Simulation summary

Formula & Space group & Case & Theory & Remark & Result & lab value \\
\hline
TiLa₃O₄Cl₅ & No. 62 & -1% biaxial strain in the (100) plane & DFT (PBEsol) & - & effective mass of electrons 2.15 mₑ & - \\
PtCo3Ge2 & P-6m2 & - & DFT (PBEsol) & - & mean atomic volume 12.4 A^3/atom & - \\
Pt₃ReO₆ & No. 65 & - & r2SCAN+rVV10 & - & density of states within about 0.2 eV of the Fermi energy 0.385 states/eV per atom & - \\
CeIn2 & Cmmm & - & GAM & - & mean atomic volume 28.5 A^3/atom & - \\
TiAl₂O₅ & No. 58 & - & WC & - & effective mass of electrons 1.94 mₑ & - \\
Al₆NbTi & No. 67 & at 2 GPa & LDA (VWN) & - & computed electronic band gap 0.00 eV & - \\
GaTi₂C & No. 160 & -2% uniaxial strain along [1-100] & r2SCAN meta-GGA & - & density of states within about 0.2 eV of the Fermi energy 0.298 states/eV per atom; ⟨v_F⟩ 4.667 10⁵ m/s; strain energy per atom 5.287 meV atom⁻¹; stress along the uniaxial loading direction (positive for tension) -6.201 GPa & - \\
MoSr₂O₅ & No. 107 & - & AM05 & - & effective mass of electrons 2.87 mₑ & - \\
Ir3RuSe8 & R-3 & - & revTPSS & - & density of states within about 0.4 eV of the Fermi energy 0.652 states/eV per atom & - \\
C₁₀H₁₂O₈ & No. 2 & at 6 GPa & MGGAC & - & effective mass of electrons 3.69 mₑ & - \\
CdAu₆ & No. 148 & - & HISS & - & computed electronic band gap 0.00 eV & - \\
WInN₃ & No. 26 & on the lattice of YWN3 & AM05 & - & computed electronic band gap 0.62 eV & - \\
Fe₅Pt₄Mn & No. 83 & - & SevenNet-0 (machine-learned potential) & - & minimum optical phonon frequency ω_min at the Γ point (imaginary modes negative) -52.03 cm^-1 & - \\
SbSeBr & P3m1 & P3m1 order with 38% unlike pairs & HSE06+D3(BJ) & - & computed electronic band gap 1.21 eV & SbSeBr (SbSI type, Pnma): band gap = 1.84 eV \\
Na₂RbCsSeS & No. 25 & - & DFT (PBEsol) & doubtful: it relaxed to a cell whose proportions differ from the given one's by over 8% & computed electronic band gap 2.11 eV & - \\
Cu₃NiPd & No. 15 & - & r2SCAN meta-GGA & - & density of states within about 0.2 eV of the Fermi energy 0.557 states/eV per atom & - \\
Al₂ZnGeO₆ & No. 123 & - & MACE-MPA-0 (machine-learned potential) & - & ΔE_f -1.07 eV atom⁻¹ & - \\
GaTi₃Mn₂S₈ & No. 166 & on the lattice of Mn2Cr3GaS8 & MACE-MPA-0 (machine-learned potential) & - & bulk modulus B 88 GPa & - \\
VOF & No. 92 & - & WC & - & magnetic moment 0.67 μB per atom & - \\
NiPt₃ & No. 194 & at 8 GPa & PBEsol+DMFT & - & max. long-lived d moment (PM state) 0.434 Bohr magnetons; max. instantaneous d moment 1.058 Bohr magnetons; quasiparticle mass enhancement 1.654 & - \\
CoInF₆ & No. 148 & - & rMS-RPBEl & - & computed electronic band gap 0.00 eV & - \\
CrZr₂Hf₃N₆ & No. 10 & +2% uniaxial strain along [100] & DFT (PBEsol) & - & first-shell N bond distance (max.) 2.333 angstrom; average transverse strain -0.488 % & - \\
ordered Ga₀.₆₂₅Al₀.₃₇₅P & No. 38 & -2% uniaxial strain along [001] & DFT-LDA & - & computed electronic band gap 1.29 eV & - \\
CuAuZr₄ & No. 97 & - & EAM (force field) & - & minimum optical phonon frequency ω_min at the Γ point (imaginary modes negative) 59.75 cm^-1 & - \\